zinc polonide [Fm-3m, #225] / RPA@r2SCAN / energy of formation: -0.16 eV/atom
Sr2PdGa3 [P63/mmc] / PET-MAD-S 1.6 (machine-learned potential) / energy of formation: -0.61 eV/atom
Ga4SeS3 [Cmmm, #65] / PET-OMAD-S (machine-learned potential) / energy of formation: -0.41 eV/atom
aluminum antimonide [Cmcm, #63] / LDA / energy of formation: -0.02 eV/atom; vs measured: AlSb (zincblende, F-43m): formation enthalpy = -50.2 kJ/mol (300 K)
Hf5Fe4Ge [P4/mmm, #123] / PBEsol / energy of formation: -0.33 eV/atom
RbCuScF6 [P312, #149] / rSCAN (remark: doubtful: it includes the strain energy of another functional's geometry) / energy of formation: -3.13 eV/atom
Au4Ag2Li3 [C2/m, #12] / PBEsol / energy of formation: -0.34 eV/atom
Ti3Co5Al2 [P4/mmm, #123] / r2SCAN / energy of formation: -0.51 eV/atom
K2InBiCl6 [R3, #146] / HSE06 / energy of formation: -1.44 eV/atom
Mg2VSb3 [Cmcm] / SevenNet-l3i5 (machine-learned potential) / energy of formation: 0.05 eV/atom
CaPdSn2 [Cmcm, #63] / PET-OMat-S (machine-learned potential) / energy of formation: -0.61 eV/atom
V2Cr2C3 [C2/m, #12] / AM05 (remark: doubtful: it includes the strain energy of another functional's geometry) / energy of formation: -0.37 eV/atom
BaCdBiCl [P4/nmm, #129] / PBEsol / energy of formation: -1.26 eV/atom
V2InO6 [C2/m, #12] / optPBE-vdW (remark: doubtful: it includes the strain energy of another functional's geometry) / energy of formation: -2.32 eV/atom
C10H7Sb3 [P-1, #2] / rVV10 / energy of formation: 0.29 eV/atom
FrRbNaSb [P-3m1, #164] / HSE06 / energy of formation: -0.44 eV/atom
MgNa2SnSe4 [I-4, #82] / r2SCAN / energy of formation: -1.06 eV/atom
Hf5Zn3 [P4/mmm] / r2SCAN / energy of formation: -0.21 eV/atom
C4H5N3O5 [P-1, #2] / TM (remark: doubtful: it includes the strain energy of another functional's geometry) / energy of formation: -0.48 eV/atom
Ti8P2Sb5As [Fmm2, #42] / PBEsol / energy of formation: -0.68 eV/atom
Y2AuZn [Fm-3m, #225] / PBEsol / energy of formation: -0.62 eV/atom
GdMnRuGe2 [I-4m2, #119] / r2SCAN (remark: doubtful: it includes the strain energy of another functional's geometry) / energy of formation: -0.66 eV/atom
AgBGe4N4 [P-43m, #215] / BLYP / energy of formation: 1.17 eV/atom
GeSe3 [P21/m, #11] / rev-vdW-DF2 / energy of formation: -0.08 eV/atom
Ir3Pt5 [P4/mmm, #123] / HSE06 (remark: doubtful: it includes the strain energy of another functional's geometry) / energy of formation: 0.08 eV/atom
HfWNbC3 [P3m1, #156] / RPA@r2SCAN / energy of formation: -0.54 eV/atom
Pt2ZnPb2 [P-3m1, #164] / PBEsol / energy of formation: -0.21 eV/atom
Y2Ru3RhB4C2 [C222, #21] / PBEsol / energy of formation: -0.38 eV/atom
TlAu2PO4 [I-42m, #121] / BLYP (remark: doubtful: it includes the strain energy of another functional's geometry) / energy of formation: -0.87 eV/atom
Sc3CoAg2 [Cmmm, #65] / LDA / energy of formation: -0.34 eV/atom
Hf5Co [Cmmm, #65] / HSE06 (remark: doubtful: it includes the strain energy of another functional's geometry) / energy of formation: 0.25 eV/atom
Al6MoO12 [R-3] / MS-B86bl (remark: doubtful: it includes the strain energy of another functional's geometry) / energy of formation: -2.54 eV/atom